First-principles data

r2SCAN+rVV10 run on InGeSb (P63mc) finished: ΔE_f = 0.10 eV/atom